First-principles data

r2SCAN meta-GGA gives AgCsH2 (R-3c) an optical dielectric constant calculated with r2SCAN of 3.48. r2SCAN meta-GGA gives B2Ba2O6Zn (R-3m) an optical dielectric constant calculated with r2SCAN of 3.46. r2SCAN meta-GGA gives Bi3IrRh2Zr3 (Imm2) an optical dielectric constant calculated with r2SCAN of 17.27. r2SCAN meta-GGA gives MgAlF5 (Immm) an optical dielectric constant calculated with r2SCAN of 1.91. r2SCAN meta-GGA predicts that B2K3O12Ta3 (P-62m) has an optical dielectric constant calculated with r2SCAN of 3.87. r2SCAN meta-GGA gives AgBS2 (I-42d) an optical dielectric constant calculated with r2SCAN of 7.04. r2SCAN meta-GGA gives 3R-ZIS an optical dielectric constant calculated with r2SCAN of 6.82. Experiment gives ZnIn2S4 (layered) an electronic permittivity of 6 (in the basal plane, 300 K, infrared). r2SCAN meta-GGA predicts that molybdenum nitride trichloride (P-1) has an optical dielectric constant calculated with r2SCAN of 4.30. r2SCAN meta-GGA gives B1 rubidium fluoride an optical dielectric constant calculated with r2SCAN of 2.01. In experiments on it, the electronic permittivity is 2 (square of refractive index). r2SCAN meta-GGA predicts that NaO6TaW (R3) has an optical dielectric constant calculated with r2SCAN of 3.56. r2SCAN meta-GGA gives K2TiP2 (P-4m2) an optical dielectric constant calculated with r2SCAN of 9.17. r2SCAN meta-GGA predicts that BaMg2Sb2 (I4/mmm) has an optical dielectric constant calculated with r2SCAN of 10.28. r2SCAN meta-GGA gives Cl2HfN2Ti (P21/m) an optical dielectric constant calculated with r2SCAN of 5.83. r2SCAN meta-GGA predicts that Ba2GeP4 (I-42d) has an optical dielectric constant calculated with r2SCAN of 9.23. r2SCAN meta-GGA gives defect chalcopyrite CdAl2Se4 (I-4) an optical dielectric constant calculated with r2SCAN of 5.53. r2SCAN meta-GGA gives zinc disulfate (C2) an optical dielectric constant calculated with r2SCAN of 2.66. r2SCAN meta-GGA gives O4Rb2Sr (Ibam) an optical dielectric constant calculated with r2SCAN of 2.71. r2SCAN meta-GGA predicts that BCCa2N (Cm) has an optical dielectric constant calculated with r2SCAN of 5.83. r2SCAN meta-GGA gives Li2MgO4Zr (I-4m2) an optical dielectric constant calculated with r2SCAN of 3.72. r2SCAN meta-GGA predicts that CsPbAs (P63mc) has an optical dielectric constant calculated with r2SCAN of 10.06. r2SCAN meta-GGA predicts that ilmenite-type magnesium metastannate (R-3) has an optical dielectric constant calculated with r2SCAN of 3.57. r2SCAN meta-GGA gives Sc(OH)3 (R-3) an optical dielectric constant calculated with r2SCAN of 3.13. r2SCAN meta-GGA predicts that ordered Rb0.5K1.5O (P-4m2) has an optical dielectric constant calculated with r2SCAN of 3.02. r2SCAN meta-GGA predicts that Cl6K2Sb (P-1) has an optical dielectric constant calculated with r2SCAN of 3.23. r2SCAN meta-GGA gives YPO4 (F-43m) an optical dielectric constant calculated with r2SCAN of 2.01. r2SCAN meta-GGA gives elpasolite Cs2F6LuNa an optical dielectric constant calculated with r2SCAN of 2.28. r2SCAN meta-GGA predicts that BaF8Lu2 (C2/m) has an optical dielectric constant calculated with r2SCAN of 2.48. r2SCAN meta-GGA gives Lu2Mo3O12 (C2/c) an optical dielectric constant calculated with r2SCAN of 4.26. r2SCAN meta-GGA predicts that CuNaTe (P4/nmm) has an optical dielectric constant calculated with r2SCAN of 7.49. r2SCAN meta-GGA predicts that dolomite-type B2O6SnSr has an optical dielectric constant calculated with r2SCAN of 3.01. r2SCAN meta-GGA predicts that NaTa(BO3)2 (R-3) has an optical dielectric constant calculated with r2SCAN of 3.24. r2SCAN meta-GGA gives cesium beryllium phosphate (F-43m) an optical dielectric constant calculated with r2SCAN of 2.61.